Simulation summary

| Compound | Method | Remark | Shortest interatomic distance to Ru at the equilibrium adsorption site (lowest in energy) [Å] | Adatom height at the lowest-energy site, relative to the outermost atom of the clean surface [Å] | q_Bader at the most stable adsorption site [e] | Magnitude of the Hirshfeld atomic spin population N↑ − N↓ of the adatom at the minimum-energy site [Bohr magnetons] |
|---|---|---|---|---|---|---|
| single tungsten adatom on Ru(0001) whose surface layer is a quarter Pd | r²SCAN+rVV10 | the added element's arrangement is assumed | 2.33 | 1.50 | 0.52 | 0.00 |